DFT results

When the V_O–Hf_Y complex in C-type Y2O3 (most favourable atomic arrangement for each defect charge) is calculated with DFT-r2SCAN (remark: not checked against measurements), the (+1/0) donor level above the valence band is 4.23 eV, the pressure coefficient of ε(+1/0) − EV is 10 meV/GPa and the pressure dependence of the (+1/0) level depth below EC, d(EC − ET)/dP is 17 meV/GPa.